Computed values

With optB88-vdW, we obtain for a (11$\bar{2}$0)-oriented HfTiN$_{2}$ surface (R$\bar{3}$m, rhombohedral) (9.3 Å thick) a density of electronic states g(E) within roughly 0.2 eV on either side of the Fermi level of 0.467 states/eV per atom.